[DFT (r2SCAN)] Ni2Si (nickel silicide) in Pnma, orthorhombic, interstitial Sn (Sn(i)) diffusion, short axis b, intermediate axis a, long axis c: Q_B(Sn, TS) from Bader charge analysis = 0.47 e, m_Sn at the TS = 0 μ_B, relaxation volume ΔV_rel at the transition state = 33.1 Å³, shortest Sn-Ni interatomic distance at the saddle point = 2.27 Å, shortest Sn-Si interatomic distance at the saddle point = 2.45 Å